Calculated properties

We ran r2SCAN+rVV10 on Hg2Cd3ZnF12 (space group Pmm2) and found that its net magnetization is 0.00 μ_B/atom.